Simulation summary

compound, case, functional, remark, result
pristine (100) surface of TiC, "reaction Ru(tmm)(CO)3 → Ru(tmm)(CO)2* + CO* (Ru(tmm)(CO)3 = tricarbonyl(trimethylenemethane)ruthenium), slab cell with a surface area of 1.21 nm²", optB88-vdW//r2SCAN+rVV10, r2SCAN+rVV10 missed its lab check on barriers, TS energy relative to separated reactants -0.73 eV
bare W(110), "reaction [C4H9S]* + Mo(NMe2)4 → NMe2* + [C4H9S]Mo(NMe2)3 (Mo(NMe2)4 = tetrakis(dimethylamido)molybdenum) at a full inhibitor layer of butanethiol (bound by BuSH → C4H9S* + ½ H2; 6.1 per nm²), less one molecule per cell,, 1.48 nm² cell", optB88-vdW//r2SCAN+rVV10, "not checked against measurements; from a constrained structure, not a true saddle; the reference layer relaxed to a lower form", TS energy relative to separated reactants 5.01 eV; barrier height measured from the adsorbed state 5.80 eV
amorphous HfO2 with 6.7×10¹⁴ OH/cm², "reaction O-H* + InCp → O-In* + CpH (InCp = (cyclopentadienyl)indium), slab cell with a surface area of 1.19 nm²", HSE06-D3(BJ)//r2SCAN+rVV10, not checked against measurements; one patch of a glass that a learned potential made, "reaction energy before product desorption, relative to the separated reactants -0.69 eV; ΔE, separated reactants → separated products -0.17 eV; energy required to desorb the gaseous product 0.52 eV"
bare TiN(100), "reaction Ru(EtCp)2 → C14H17Ru* + H* (by C-H scission, on the surface's metal atoms; Ru(EtCp)2 = bis(ethylcyclopentadienyl)ruthenium) at a full inhibitor layer of octylphosphonic acid (bound by OctPO3H2 → PC8H18O3* + ½ H2; 5.0 per nm²), 1.78 nm² cell, gas at 10 Pa", transition-state theory on r2SCAN+rVV10, "not checked against measurements; from a constrained structure, not a true saddle; its electronic state is in doubt; the final products' energy is unknown; with estimated vibrations", "log10 of the site-normalized net reaction rate in s⁻¹ at 150 °C, with competing channels neglected -32.5; log10 of the site-normalized net reaction rate in s⁻¹ at 250 °C, with competing channels neglected -26.5; log10 of the site-normalized net reaction rate in s⁻¹ at 350 °C, with competing channels neglected -22.4"
bare copper(111), "reaction HfCl4 → HfCl3* + Cl* at a full inhibitor layer of diethyl disulfide (bound by Et2S2 → 2 C2H5S*; 2.7 per nm²), slab cell with a surface area of 1.48 nm²", optB88-vdW//r2SCAN+rVV10, "not checked against measurements; an unconfirmed saddle; the inhibitors move aside, over an unknown barrier", "TS energy relative to separated reactants 0.13 eV; barrier height measured from the adsorbed state 0.73 eV; inhibitor-induced shift in transition-state energy (inhibited minus uninhibited surface, each at its best site) 0.84 eV"
(101)-oriented α-cristobalite SiO2 capped with 4.9 NH2 per nm² of surface, "tricarbonyl(trimethylenemethane)ruthenium adsorbed, slab cell with a surface area of 1.63 nm²", transition-state theory on rev-vdW-DF2//r2SCAN+rVV10, "not checked against measurements; the slab has a lower form; the surface is metastable, as it has a lower form", "150 °C rate constant for desorption as the intact molecule, as log10(k/s⁻¹) 12.7"
a-Si3N4 surface at coverages of 4.3 nm⁻² for F and 4.3 nm⁻² for NH, "reaction N-H* + Ru(EtCp)2 → N-Ru(EtCp)* + EtCpH (Ru(EtCp)2 = bis(ethylcyclopentadienyl)ruthenium), slab cell with a surface area of 1.16 nm²", HSE06-D3(BJ)//r2SCAN+rVV10, r2SCAN+rVV10 missed its lab check on barriers; its edge-sharing tetrahedra may be unusually reactive; one patch of a glass that a learned potential made; the slab has a lower form, TS energy relative to separated reactants 1.71 eV
"disordered RuO2 layer on Ru(0001), with 3.8 OH per nm² (a model of ruthenium's native oxide)", "reaction CoCp2 → C10H9Co* + H* (by C-H scission, and then H2O leaves to the gas, taking the surface's OH with it; CoCp2 = bis(cyclopentadienyl)cobalt), 1.57 nm² cell", rev-vdW-DF2//r2SCAN+rVV10, r2SCAN+rVV10 missed its lab check on barriers; crowded by its periodic images; its electronic state is in doubt; one patch of a glass that a learned potential made; the adsorbed molecule is an ion, barrier height measured from the adsorbed state 1.35 eV
bare Ru(0001), "reaction Ru(tmm)(CO)3 → C7H5O3Ru* + H* (by C-H scission; Ru(tmm)(CO)3 = tricarbonyl(trimethylenemethane)ruthenium) at a full inhibitor layer of 1-octanethiol (bound by OctSH → C8H17S* + ½ H2; 5.7 per nm²), less one molecule per cell,, 1.57 nm² cell", rev-vdW-DF2//r2SCAN+rVV10, "not checked against measurements; a higher saddle may lie on the way; the inhibitors move aside, over an unknown barrier; the reference layer relaxed to a lower form; the top may be a constrained point on the way into the layer", "TS energy relative to separated reactants 1.27 eV; inhibitor-induced shift in transition-state energy (inhibited minus uninhibited surface, each at its best site) 4.31 eV"
"clean, unfunctionalized surface of amorphous Al2O3", "reaction RuCp2 → Ru(C5H5)* + C5H5* (RuCp2 = bis(cyclopentadienyl)ruthenium), surface cell area 1.11 nm², p = 10 Pa", transition-state theory on rev-vdW-DF2//r2SCAN+rVV10, this method missed its lab check on sticking probabilities; a lower path may exist; includes a rearrangement of the surface; one patch of a glass that a learned potential made, "Arrhenius Ea of the reaction from the adsorbed state at 250 °C 2.59 eV; log10 of the first-order rate constant for reaction of the adsorbed species, in s⁻¹, at 250 °C -11.0; log10 of forward reaction events per site per second at 250 °C, disregarding the reverse reaction -14.0"
clean (001) surface of C54-TiSi2, "H2 adsorbed on a full inhibitor layer of bis(dimethylamino)dimethylsilane (bound by SiMe2(NMe2)2 → SiC4H12N* + C2H6N*; 1.3 per nm²), slab cell with a surface area of 1.57 nm²", r2SCAN+rVV10, the slab has a lower form, "shortest H–Ti distance between the molecule and the surface (H in the molecule, Ti in the surface) 1.96 Å; maximum H-H bond elongation in the molecule upon adsorption 8 %"
"wurtzite-structure (B4) CoO(0001) with 5.7 bridging OH per nm², standing in for the native oxide of cobalt", "inhibitor layer of ethanol (bound by EtOH + OH* → C2H5O* + H2O), slab cell with a surface area of 1.40 nm²", rev-vdW-DF2//r2SCAN+rVV10, r2SCAN+rVV10 missed its lab check on layers' densities and losses; this method nearly closes the oxide's gap, "ΔE_rxn per added molecule, 0 → 0.7 nm⁻² -0.11 eV"
bare molybdenum(110), "reaction AlCl3 → AlCl2* + Cl* at a full inhibitor layer of (dimethylamino)trimethylsilane (bound by SiMe3(NMe2) → SiC5H14N* + ½ H2; 2.0 per nm²), slab cell with a surface area of 1.54 nm²", r2SCAN+rVV10, "the inhibitors move aside, over an unknown barrier", transition-state Al–Cl distance (reacting atoms) 2.48 Å; transition-state Al–Mo distance (reacting atoms) 2.82 Å; transition-state Cl–Mo distance (reacting atoms) 2.59 Å
amorphous InGaZnO4 with 6.9×10¹⁴ OH/cm², "reaction Mo(PhEt)2 → Mo(PhEt)* + PhEt (Mo(PhEt)2 = bis(ethylbenzene)molybdenum), slab cell with a surface area of 1.16 nm²", HSE06-D3(BJ)//r2SCAN+rVV10, not checked against measurements; one patch of a glass that a learned potential made; the slab has a lower form, "reaction energy before product desorption, relative to the separated reactants -0.57 eV; ΔE, separated reactants → separated products 0.08 eV; ΔE, separated reactants → separated products, annealed surface -0.05 eV; energy required to desorb the gaseous product 0.66 eV"
bare c-TaN(100) (distorted), "reaction hexyne → C6H10* (in which its C bonds to the surface's N; hexyne = 3-hexyne), slab cell with a surface area of 1.54 nm²", RPBE//r2SCAN+rVV10, r2SCAN+rVV10 missed its lab check on barriers; a structure isn't fully relaxed; its electronic state is in doubt; the ideal slab's distortion is peculiar to this cell, barrier height measured from the adsorbed state 1.76 eV; TS energy relative to separated reactants 0.83 eV
bare cobalt(0001), "reaction [C4H7O]* + MoO2Cl2 → Cl* + [C4H7O]MoO2Cl* at a full inhibitor layer of butanal (bound by butanal → C4H7O* + ½ H2; 6.1 per nm²), less one molecule per cell,, slab cell with a surface area of 1.47 nm²", optB88-vdW//r2SCAN+rVV10, not checked against measurements; the reference layer relaxed to a lower form; the top may be a constrained point on the way into the layer, TS energy relative to separated reactants -0.48 eV